* short-circuited IrO$_{2}$(100)/Hf$_{0.5}$Zr$_{0.5}$O$_{2}$(001)/IrO$_{2}$(100) capacitor with a polar Pca2_1 film and O-terminated electrodes, 8 cation planes thick, ordered alloy, rutile IrO2 strained to fit the film, abrupt single-domain model, polarization counted from cubic fluorite, with 1/2 O removed for each outermost cation at its top interface, polarized away from the top interface, at the interface that the polarization points toward: r2SCAN+rVV10 (remark: not checked against measurements; the film reconstructed here) area-normalised count of contacts from film zirconium to electrode iridium 7.6 per nm², minimum Zr(film)–Ir(electrode) interatomic distance d$_{min}$ 2.91 Å, mean contact distance between the film's zirconium and the electrode's iridium atoms 3.22 Å